Calculated properties

According to r2SCAN, Ga4B3N7 (R3m) has an enthalpy of formation of -0.5 eV/atom.
At the PET-OMat-S (machine-learned potential) level, the Ti-Rh-Al compound Ti₅Rh₄Al (P4/mmm) shows an enthalpy of formation of -0.6 eV/atom.
At the r2SCAN level, Ti₆CSb (R-3) shows an enthalpy of formation of -0.5 eV/atom.
According to SevenNet-l3i5 (machine-learned potential), the cobalt nickel sulfide CoNi₅S₈ (F-43m) has an enthalpy of formation of -0.4 eV/atom.